DFT results

SiI3 (01-15) surface (R-3)
functional: r2SCAN meta-GGA
γ_surf: 0.03 J/m^2